Simulation summary

crystal	space group	method	result
AgRhLi2	Fm-3m	r²SCAN	total magnetic moment per atom 0.00 μ_B/atom
V4LiO8	P1	HSE	maximum magnetic moment on an individual atom 1.49 μ_B; saturation magnetization 0.48 T; lowest energy among non-FM spin configurations, referenced to FM 8 meV per magnetic atom
ReEuB4	Cmmm	r²SCAN	total magnetic moment per atom 1.11 μ_B/atom
AlCuV	Imma	r²SCAN	shear modulus G 102 GPa; modulus of elasticity in tension 252 GPa